Computed values

BeCN2 (space group Pmma) | r²SCAN | magnetic moment per atom 0.00 μ_B/atom
trigonal Ba3H2Si2O6 (space group No. 164) | r2SCAN+rVV10 | magnetic moment per atom 0.00 μ_B/atom
orthorhombic CsNb3O8 (space group No. 63) | r²SCAN | magnetic moment per atom 0.00 μ_B/atom
monoclinic Co3FeNbTe4 (space group No. 8) | r²SCAN | average volume per atom 20.8 Å³/atom